amorphous indium-gallium oxide (3:1 In:Ga), O atom (bonded to 2 In and 2 Ga; 2.52 Å from the defect) at an O vacancy holding one H (charge +1; as H on metal; the missing O was bonded to 3 In and 1 Ga; nearest metals In at 2.1 Å, Ga at 2.2 Å, In at 2.2 Å, In at 2.5 Å and In at 3.4 Å) by LAK on r2SCAN geometries (remark: such values missed their lab check; a learned potential made the glass) => ¹⁷O NMR quadrupolar coupling parameter C_Q 1.70 MHz
amorphous In-Zn oxide (In:Zn = 1:3), O atom (bonded to 1 In and 3 Zn; 3.80 Å from the defect) at an O vacancy holding one H (charge +1; as H on metal; the missing O was bonded to 3 In and 1 Zn; nearest metals In at 2.0 Å, In at 2.3 Å, Zn at 2.6 Å, In at 2.7 Å and In at 3.6 Å) by LAK on r2SCAN geometries (remark: such values missed their lab check; a learned potential made the glass) => ¹⁷O NMR quadrupolar coupling parameter C_Q 3.47 MHz